Simulation summary

HSE06 hybrid DFT predicts that the C_Si–C_Si complex in beta-Si3N4 (total magnetic moment 1 μB for q = -1 and 0 μB for q = -2, metastable configuration at q = -1) (remark: one charge is never the lowest (negative U); the carrier changes its orbital on the way; such barriers missed their lab check, and real ones can be far lower) has a Marcus barrier for hole capture in charge state -2 of 0.12 eV.